Computed values

| Crystal | Symmetry | Method | Remark | Result |
|---|---|---|---|---|
| In<sub>2</sub>GeS<sub>4</sub> | Pnma | DFT (r2SCAN) | - | m<sub>h</sub>* along b 0.48 m_0; m<sub>h</sub>* along c 1.2 m_0; m<sub>h</sub>* (∥ a) 2.6 m_0 |
| La<sub>4</sub>SiBiTe<sub>2</sub> | P2/m | r²SCAN+rVV10 | - | interband contribution to ε<sub>2</sub> at 3 eV 9.2; interband contribution to ε<sub>2</sub> at 5 eV 9.4 |
| SmO(OH) | P21/m | hybrid DFT (HSE06) | 4f levels left out | calculated band gap 5.47 eV |
| MgCr<sub>6</sub>Ge<sub>6</sub> | Amm2 | DFT (r2SCAN) | - | electric field gradient V<sub>zz</sub> at Mg -0.67 ×10²¹ V/m²; quadrupole asymmetry parameter for magnesium 0.70; Mg quadrupolar coupling constant C<sub>Q</sub> (absolute value) 3.21 MHz; position of the highest-frequency peak in the magnesium NQR spectrum 0.891 MHz |
| CaFe<sub>2</sub>Br<sub>8</sub> | C2/m | r²SCAN+U+rVV10 | - | E<sub>f</sub> -1.06 eV/atom |
| MgCoSnO<sub>4</sub> | Imma | r²SCAN+U | - | n(O 2p) per atom summed over filled states 5.2; centre of gravity of the occupied O 2p states with respect to the top of the valence band -3.35 eV |
| RbAuI<sub>6</sub> | P-1 | r²SCAN+rVV10 | - | electron effective mass for density of states calculations 1.9 m_0; conduction-band effective DOS at 300 K 6.7e+19 cm^-3; CB1–CB2 separation 0.85 eV; effective mass of a hole (m*<sub>h</sub>) 1.3 m_0; DOS effective mass m*<sub>DOS</sub> (holes) 1.6 m_0; effective DOS N<sub>v</sub> (T = 300 K) 5.2e+19 cm^-3 |
| C<sub>5</sub>H<sub>7</sub>N<sub>3</sub>O<sub>2</sub> | P-1 | r²SCAN+rVV10 | - | E<sub>f</sub> -0.23 eV/atom |
| Ba<sub>3</sub>WN<sub>4</sub> | Pbca | r²SCAN shifted to the HSE06 gap | - | absorption threshold for vertical transitions at α = 1 μm⁻¹ 3.04 eV; calculated absorption onset energy minus bandgap 0.12 eV; absorption threshold for vertical transitions at α = 10 μm⁻¹ 3.37 eV; α<sub>dir</sub>(589 nm) 0.00 per μm; ideal solar cell efficiency η (thickness L = 0.5 μm, direct absorption) 4.2 % |
| Y<sub>2</sub>SnSe | I4<sub>1</sub>/amd | r²SCAN+rVV10 | - | average volume per atom 27.0 Å^3/atom |
| BiFe<sub>2</sub>InO<sub>6</sub> | R3 | r²SCAN+U | - | B/G 2.27; longitudinal sound velocity 5.79 km s⁻¹; speed of sound (transverse waves) 3.05 km s⁻¹; mean sound velocity v<sub>m</sub> 3.41 km s⁻¹; Debye temperature (Θ<sub>D</sub>) 445 K; lower limit of lattice thermal conductivity 1.3 W m⁻¹ K⁻¹ |
| PtZnSi | Pnma | DFT (r2SCAN) | - | plasma energy 4.38 eV; root-mean-square Fermi velocity 6.23 ×10⁵ m/s; ρλ 17.4 ×10⁻¹⁶ Ω m²; lowest Drude plasma frequency 3.72 eV; Drude plasma energy (maximum over directions) 5.43 eV; figure of merit ρλ along the optimal transport axis 12.4 ×10⁻¹⁶ Ω m² |